DFT results

formula  symmetry  case  functional  remark  result  experiment
TaMoS4  P-6m2  -  PBE+D3(BJ)  -  heat of formation -1.09 eV per atom  -
RbKTiCl6  F-43m  -  r²SCAN  doubtful  CBM effective mass 2.57 mₑ  -
Mn$_{3}$Pt$_{2}$CoFe$_{2}$  C2/m, #12  -  PBE  -  computed bandgap energy 0.00 eV  -
CsRbIn2Br3F3  R3m  -  LDA  -  density 4.840 g/cm^3; average nearest-neighbour interatomic distance 2.520 Å; lattice parameter a 7.241 Å; unit-cell parameter c 16.88 Å; mean separation ⟨d⟩ between cesium and its 3 closest neighbors 2.936 Å; mean separation ⟨d⟩ between rubidium and its 3 closest neighbors 3.476 Å  -
Ga$_{4}$In$_{2}$As$_{3}$P$_{3}$  Cm, #8  -  SevenNet-l3i5 (machine-learned potential)  -  bulk modulus B$_{0}$ 60 GPa  -
zincite (ZnO)  -  oxygen-site fluorine, 1 in every 18 substituted  PBE  -  lattice parameter a 3.296 Å; unit-cell parameter c 5.334 Å; mean dopant–neighbour distance over the 4 closest atoms 2.214 Å; volume change per atom 1.777 %  -
HfTaC$_{2}$  P$\bar{6}$m2, #187  neutral vacant carbon site (next to 2 Hf and 3 Ta), 32-atom supercell  PBE  -  mean outward relaxation of the nearest neighbours around the defect 0.030 Å; maximum host-atom displacement 0.060 Å  -
CoSr$_{2}$LiN$_{2}$  P4$_{2}$/mnm, #136  neutral lithium-on-cobalt antisite, 24-atom supercell  PBE  -  total magnetization of the cell 5.999 μ_B; largest local spin magnetic moment μ$_{spin}$ 1.537 μ_B  -
InS  -  indium-site germanium in a sheet, doped with 5.56% germanium  HSE06  -  computed widest band gap in the vicinity of the Fermi level 1.890 eV; total magnetization of the cell 1 μ_B; largest local spin magnetic moment μ$_{spin}$ 0.135 μ_B  -
TaVC2  R-3m  Mo substituting for Ta, 1 in 7  LDA  doubtful: it includes the strain energy of another functional's geometry  substitution energy E$_{sub}$ 1.40 eV  -
Ag (0001) surface  R$\bar{3}$m, #166  d$_{slab}$ = 21.8 Å  rev-vdW-DF2  -  workfunction 4.69 eV  Ag (phase not stated): work function = 4.64 eV (one particular crystal face)
ordered HgTe$_{0.75}$Se$_{0.25}$  P$\bar{4}$3m, #215  -  r2SCANh  doubtful: it includes the strain energy of another functional's geometry  ΔH$_{mix}$ relative to HgSe (F$\bar{4}$3m) and HgTe (F$\bar{4}$3m) 8.079 meV per atom  -
IrBa$_{2}$O$_{4}$  I4/mmm, #139  -  SevenNet-l3i5 (machine-learned potential)  -  volume 16.0 Å³ per atom  -
anatase-type ZrO$_{2}$ (100) surface  -  d$_{slab}$ = 8.1 Å  rigid-ion Morse (force field)  -  specific surface energy 2.04 J/m^2  ZrO2 (amorphous): mean surface energy = 0.5 J/m² (surface in air, drop solution calorimetry)
rutile ZnF$_{2}$ (110) surface  P4$_{2}$/mnm, #136  d$_{slab}$ = 13.3 Å  PBEsol  -  EA 5.22 eV  -
ordered Cs₀.₂₅Na₀.₂₅K₀.₅Cl  Amm2  -  r²SCAN  -  mean separation ⟨d⟩ between sodium and its 8 closest neighbors 3.422 Å  -